Calculated properties

- am-InGaZnO4, In atom (with a share of the trapped electrons; neighbours O at 2.19, 2.30, 2.37 and 2.56 Å; nearest metal Zn at 2.87 Å; 2.26 Å from the defect) at an O vacancy holding one H (charge -1; as H on metal; the missing O was bonded to 2 In and 2 Zn; nearest metals Zn at 1.6 Å, Zn at 2.2 Å, In at 2.3 Å, In at 2.6 Å and Zn at 3.1 Å): LAK on r2SCAN geometries (remark: such values missed their lab check, which had only other elements; a learned potential made the glass; it may ionize in a larger cell; metals trap two of the electrons, and in HSE06 such forms are almost never as stable as charge +1; includes a lasting rearrangement of the glass) indium-115 quadrupolar coupling C_Q -265 MHz, quadrupole asymmetry parameter η 0.35